Simulation summary

| compound | symmetry | system | theory | result |
|---|---|---|---|---|
| 2Ha-tantalum(IV) selenide | - | Ge atom occupying a Ta lattice site, 1 in 8 | r2SCAN+rVV10 | ΔE_sub 3.7 eV |
| Ra2PbTeO6 | Fm-3m | - | HISS | computed minimum direct band gap 4.661 eV; direction-averaged hole mass mh (harmonic mean) 0.540 m0 |